Calculated properties

LiCa2NTe (space group P4/mmm), Zn substituting for Li, 1 in 6; r2SCAN meta-GGA; cell length a: 4.911 Å; c-axis length: 4.220 Å; avg. dopant–NN distance (2 neighbors): 1.941 Å; lattice volume change on a per-atom basis: -0.230 %
Sc2In3AlN6 (space group P31m, #157), Si incorporated on the N sublattice (Si_{N}) (next to 3 In and 1 Sc), 1 in 18; r2SCAN meta-GGA; cell spin magnetic moment: 0.995 μB; largest atomic spin magnetic moment: 0.171 μB
YMn2Ge2 (space group I4/mmm), (100) surface, 3.9 Å film; GGA-PBEsol; work function φ: 4.30 eV
La2PdCu3As4 (space group C222, #21), Li incorporated on the Cu sublattice (Li_{Cu}) (4-fold site), 1 in 9; r2SCAN meta-GGA; substitution energy E_sub: -1.19 eV
Co2CuAl3 (space group P4/mmm, #123); r2SCAN meta-GGA; formation energy from the elements: -0.44 eV atom⁻¹
Ba5Sr4Mg(1 1 0) surface (space group P4/mmm, #123), 12.3 Å film; DFT-LDA; work function φ: 2.59 eV
YCoSi (space group P4/nmm), Sc substituting for Y, 1 in 8; MACE-MPA-0 (machine-learned potential); substitution energy E_sub: 0.04 eV
HfZrBiSb (space group P-3m1, #164); PET-OMAD-S (machine-learned potential); C44: 85.25 GPa; ν_VRH: 0.331; v_L (polycrystal): 3.824 km s⁻¹; aggregate shear-wave velocity V_S: 1.922 km s⁻¹; θ_D from elastic constants: 220.2 K
Sn5Ge7 (space group Cm), Si substituting for Ge (site 2 of 7), 14.3% Si; r²SCAN+D3(BJ)-ATM; density of states within about 0.4 eV of the Fermi energy: 0.060 states/eV per atom
NaMnCl3(10-11) surface (space group R-3, #148), 10.8 Å film; HSE12s; net magnetic moment μ: 1.00 μB/atom
KSr2RuO5(1 0 0) surface (space group Immm, #71), 7.7 Å film; r2SCAN meta-GGA (remark: not the ground state); largest atomic spin magnetic moment: 1.674 μB
Ti2Rh (space group I4/mmm, #139); r²SCAN-L (remark: doubtful: it includes the strain energy of another functional's geometry); formation energy from the elements: -0.62 eV atom⁻¹
K2PbSeTe (space group P21/m, #11); HSE06 hybrid DFT; volume per atom: 41.8 Å3/atom
Pb4CdS5 (space group Immm, #71), neutral Pb interstitial (Pb_{i}), 30-atom cell, from the pure elements; HSE06 hybrid DFT (remark: doubtful: it includes the strain energy of another functional's geometry); defect formation energy: 2.25 eV
PdAu2Zn6(1 0 0) surface (space group C2/m, #12), 8.3 Å film; GGA-PBEsol; surface energy per unit area: 1.31 J m-2
ZnWN2 (space group P63/mmc, #194); r2SCAN meta-GGA; volume per atom: 9.9 Å3/atom
Rb3FeO3 (space group C2/m), Sn substituting for Fe, 1 in 6; DFT-LDA; cell spin magnetic moment: 4 μB; largest atomic spin magnetic moment: 3.785 μB
Ti3AlC (space group R-3m, #166), Cd incorporated on the Ti sublattice (Cd_{Ti}), 1 in 21; r2SCAN meta-GGA; density of states within about 0.4 eV of the Fermi energy: 0.639 states/eV per atom
YbCoIn5 (space group P4/mmm), neutral Co interstitial, 28-atom cell; r2SCAN meta-GGA; spin polarisation of the electronic states near the Fermi level: -4.30 %; largest atomic spin magnetic moment: 1.677 μB
YAu8Al4 (space group P-1, #2), neutral Al vacancy (V_{Al}), 26-atom cell; HSE06 hybrid DFT; density of states within about 0.4 eV of the Fermi energy: 0.313 states/eV per atom
Mg2Zn2Al(1 0 0) surface (space group P4/mbm, #127), 6.6 Å film; HSEsol; calculated energy band gap: 0.00 eV
RuSn2 (space group I4/mcm), Pt substituting for Ru, 1 in 8; DFT-LDA; density of states within about 0.4 eV of the Fermi energy: 0.585 states/eV per atom
PtSeTe (space group P21/m, #11); AM05 (remark: doubtful: it includes the strain energy of another functional's geometry); formation energy from the elements: -0.27 eV atom⁻¹
W2Mo5 (space group I4/mmm, #139), neutral W antisite on the Mo site (W_{Mo}) (next to 8 Mo), 35-atom cell; r²SCAN+SOC; density of states within about 0.4 eV of the Fermi energy: 0.529 states/eV per atom
Ag3Cu7(1 1 0) surface (space group P4mm, #99), 7.7 Å film; r2SCAN meta-GGA; work function φ: 4.43 eV
MgIrZn2(1 0 0) surface (space group I-4m2, #119), 3.8 Å film; DFT-LDA; calculated energy band gap: 0.00 eV
La5Ir2Sn (space group Fmmm, #69), Pb incorporated on the Sn sublattice (Pb_{Sn}), 1 in 4; GGA-PBEsol; substitution energy E_sub: 0.38 eV
V5GaAl2 (space group I4/mmm), (100) surface, 3.7 Å film; r²SCAN+SOC; work function φ: 4.43 eV
YZr4N4 (space group I4/m), P substituting for N, 1 in 16; r²SCAN+D3(BJ) (remark: doubtful: it includes the strain energy of another functional's geometry); substitution energy E_sub: 2.48 eV
Cu2Al (space group P-3m1), (10-10) surface, 10.7 Å film; DFT-LDA (remark: doubtful: it includes the strain energy of another functional's geometry); surface energy per unit area: 1.87 J m-2
Li2B2SeS3 (space group C2, #5); GGA-PBEsol; static dielectric constant κ: 8.3
In2Al2PSb3 (space group Cmm2, #35); HSE06 hybrid DFT; calculated energy band gap: 0.92 eV